Crystal & Symmetry & Method & Remark & Result & experiment \\
\hline
HoAl3(BO3)4 & R32 & r2SCAN & - & bulk modulus B0 207 GPa & - \\
Ba6Y3Cu9O20 & Pmmm & r2SCAN & - & n(Ba 5p) per atom summed over filled states 5.9; EF-referenced center of mass of the occupied Ba 5p partial DOS -11.23 eV; n(Y 4d) per atom summed over filled states 1.2; EF-referenced center of mass of the occupied Y 4d partial DOS -3.71 eV; n(Cu 3d) per atom summed over filled states 9.2; EF-referenced center of mass of the occupied Cu 3d partial DOS -2.67 eV & - \\
ScCoPtIn & F-43m & r2SCAN & - & ε′(633 nm) 1.6; imaginary part of the dielectric constant at a wavelength of 633 nm 15 & - \\
Ge4Se9 & Pca21 & HSE06 & - & computed electronic band gap 2.28 eV & - \\
YS2 & Pnma & r2SCAN & - & electron DOS effective mass 0.40 mₑ; effective conduction band density of states (300 K) 6.4e+18 cm^-3; energy offset of the second conduction band from the first 0.33 eV; hole mass 0.49 mₑ; hole DOS effective mass 2.3 mₑ; valence-band effective DOS at 300 K 8.8e+19 cm^-3 & - \\
Ho2ZnS4 & Pnma & r2SCAN & 4f levels left out & bandgap pressure coefficient αP -24.0 meV/GPa; computed band-gap deformation potential dE_g/d ln V 1.75 eV; computed aV (lowest direct gap) 1.75 eV; bulk modulus of elasticity 72.9 GPa & - \\
ZrRh & Cmcm & r2SCAN & metallic, and in good metals electrons carry most of the heat & ratio of bulk modulus to shear modulus 3.14; longitudinal speed of sound 5.26 km/s; shear wave velocity 2.49 km/s; Debye sound velocity vD 2.80 km/s; Debye characteristic temperature 318 K; amorphous limit of the lattice thermal conductivity 0.83 W/m·K & ZrRh (phase not stated): Debye temperature 300 K (calorimetric) \\
Na2PSe2S & C2/m & r2SCAN+rVV10 shifted to the HSE06 gap & - & refractive index at 6° from [001] at a wavelength of 589 nm 2.13; refractive index nearly perpendicular to (100) at a wavelength of 589 nm 2.27; refractive index for 589 nm light polarised parallel to the b-axis 2.38 & - \\
BaSrMnS3 & Pnma & r2SCAN+rVV10 & - & E_above_hull 12 meV/atom; cohesive energy per atom 4.84 eV atom⁻¹; ρ 4.11 g/cc & - \\
TlAsTe2 & R3m & HSE06 & - & computed electronic band gap 0.51 eV & TlAsTe2 (amorphous): optical gap 0.62 eV (300 K) \\
Co2RuZnN & P4/mmm & r2SCAN & - & width of the energy range where the principal components of Re ε differ in sign 0.00 eV; average imaginary part of the interband relative permittivity (800–2500 nm) 42 & - \\
HfZrCCl2 & P3m1 & r2SCAN+rVV10 & - & computed band gap with SOC 0.00 eV & - \\
MnGa & I4/mmm & r2SCAN & - & logarithmic volume derivative of the magnetic moment 0.74; bulk modulus of elasticity 75.1 GPa & - \\
Y2RhAu3Al4 & P-4m2 & r2SCAN & - & 4d-projected local density of states at the Fermi level per eV per yttrium atom 0.84; 4d-projected local density of states at the Fermi level per eV per rhodium atom 1.03; 5d-projected local density of states at the Fermi level per eV per gold atom 0.14; 3p-projected local density of states at the Fermi level per eV per aluminum atom 0.39 & - \\
CuIn2PSe2 & I-4m2 & HSE06 & - & computed electronic band gap 0.82 eV & - \\
Bi5Ga3Cl12 & R-3c & HSE06 & - & computed electronic band gap 2.40 eV & - \\
Ba3Pd2Pt7 & R-3m & r2SCAN & - & worst-axis resistivity scaling figure of merit ρ0 × λ 92.3 ×10⁻¹⁶ Ω m² & - \\
Rh7Pt2 & P-31m & r2SCAN & - & imaginary dielectric function ε2 (interband only) at 3 eV 15; imaginary dielectric function ε2 (interband only) at 5 eV 4.0 & - \\
Ti3Ni2Pd2As4 & Pm & r2SCAN & metallic, and in good metals electrons carry most of the heat & ratio of bulk modulus to shear modulus 2.31; longitudinal speed of sound 5.52 km/s; shear wave velocity 2.89 km/s; Debye sound velocity vD 3.24 km/s; Debye characteristic temperature 385 K; amorphous limit of the lattice thermal conductivity 1.0 W/m·K & - \\
Y6AgIn3 & P21/m & r2SCAN & - & density of states at the Fermi level 0.71 per eV per atom & - \\
La4Au3Sb8 & P-4m2 & r2SCAN+rVV10 & - & unscreened plasma energy of the conduction electrons 4.12 eV; lowest bare plasma energy over all polarisations 1.11 eV; lowest-energy plasmon 13.31 eV; solar absorptance αs (opaque) 45 %; visible transmittance T_vis at a film thickness of 10 nm 25 %; width of the energy range where the principal components of Re ε differ in sign 0.00 eV & - \\
Pt5AgSi & P4/mmm & r2SCAN & - & stiffness coefficient c11 282 GPa; stiffness coefficient c12 214 GPa; stiffness coefficient c13 174 GPa; stiffness coefficient c33 278 GPa; stiffness coefficient c44 60.0 GPa; stiffness coefficient c66 119 GPa & - \\
ordered Mg0.5Zn0.5Al3 & Amm2 & r2SCAN & - & ε′(633 nm) -40; imaginary part of the dielectric constant at a wavelength of 633 nm 34 & - \\
KTiI3 & P1 & r2SCAN+U+rVV10 & - & NN Ti–I separation 2.91 Å; NN K–I separation 3.46 Å & - \\